Computed values

Formula	Symmetry	Method	Reflectivity (450 nm) [%]	Reflectivity (550 nm) [%]	Reflectivity (633 nm) [%]	Reflectivity (650 nm) [%]
Ti3Sn	Pm-3m	r2SCAN meta-GGA	50	55	55	56
Ag5InSn	P4/mmm	r2SCAN meta-GGA	63	67	74	75